First-principles data

compound, system, theory, remark, standard free energy change ΔG° at 25 °C [kJ mol⁻¹]
"aqueous conversion of [FeCl4]⁻ (tetrahedral, sextet) to [FeCl4(H2O)]⁻ (trigonal bipyramidal, sextet)", water gained or lost referenced to the liquid, PBE0-D3(BJ)/SMD//B3LYP-D4 with no outer waters, not checked against measurements, 29.4